Simulation summary

## F2NNb in P3121, no. 152
GGA-PBEsol results
atomic volume: 15.9 Å³/atom

## barium divanadate in C2/c, no. 15
LAK results
atomic volume: 16.5 Å³/atom

## Mn3In3TiSbO12 in P1
r2SCAN+U results
atomic volume: 11.9 Å³/atom

## Sb7Se17V4 in P1, no. 1
r2SCAN+D4 results
atomic volume: 25.8 Å³/atom

## Tl2SrTe2 in P-3m1
optB86b-vdW results
atomic volume: 37.7 Å³/atom

## In14La16O48PdZn in P-1, no. 2
r2SCANh results
atomic volume: 13.8 Å³/atom

## AlSe4Ti2 in Fd-3m, no. 227
r2SCAN+rVV10 results
atomic volume: 21.8 Å³/atom

## Al2HgMg4Se8 in P2, no. 3
r2SCAN meta-GGA results
atomic volume: 26.2 Å³/atom

## LaMoB4 in Cmmm
r2SCAN+rVV10 results
atomic volume: 11.6 Å³/atom

## LiMg14Ni4O20Tc in P-1, no. 2
r2SCAN+U results
atomic volume: 9.2 Å³/atom

## CuNi4Zr in F-43m, no. 216
r2SCAN meta-GGA results
atomic volume: 12.3 Å³/atom

## In2N2Zr3 in R-3m, no. 166
r2SCAN meta-GGA results
atomic volume: 16.6 Å³/atom

## BMgPt3Zn in P213, no. 198
r2SCAN meta-GGA results
atomic volume: 13.7 Å³/atom

## Cm2MoO6 in C2/c, no. 15
r2SCAN+U results
atomic volume: 13.8 Å³/atom

## Ca2LiNi2 in R-3m, no. 166
r2SCAN meta-GGA results
atomic volume: 25.2 Å³/atom

## Ba6CrMg2Mo2O18Ta in Immm, no. 71
r2SCAN+U results
atomic volume: 13.2 Å³/atom

## MoO6Te in P21/c, no. 14
r2SCAN+U results
atomic volume: 12.1 Å³/atom

## IrO6Y3 in R-3, no. 148
r2SCAN+rVV10 results
atomic volume: 13.2 Å³/atom

## Sr5MoO8 in Pnnm
r2SCAN meta-GGA results
atomic volume: 15.6 Å³/atom

## Na2Ca3Co8Ge8 in I4/mmm
r2SCAN+rVV10 results
atomic volume: 16.2 Å³/atom

## Ce3ZrO8 in Pm-3m
r2SCAN meta-GGA results
atomic volume: 12.8 Å³/atom

## CaLa4N2O14Th in P-1, no. 2
r2SCAN meta-GGA results
atomic volume: 15.9 Å³/atom

## zinc metagermanate ilmenite
r2SCAN+rVV10 results
atomic volume: 9.8 Å³/atom

## GaGe4In3Na4Se16 in P-4, no. 81
r2SCAN+rVV10 results
atomic volume: 27.3 Å³/atom